When a Hf-for-Si substitution complexed with a N-for-O substitution in α-quartz SiO2 (P3_221) is calculated with DFT-HSE06 (remark: the host may rearrange around Hf_Si–N_O(+4); Hf_Si–N_O(+4) may not be converged), the binding energy of the complex (Fermi level at the valence band maximum, positive = bound) is 1.84 eV.